DFT results

4H-carborundum in P63mc, No. 186, point defect Pt_i, neutral defect in the 4H polytype
functional: HSE06 (partly with r²SCAN force constants) + T-matrix
remark: not checked against measurements; from a small supercell, whose images affect the defect strongly
lowest phonon scattering resonance frequency (sharp or broad) from phase-shift analysis: 2.8 THz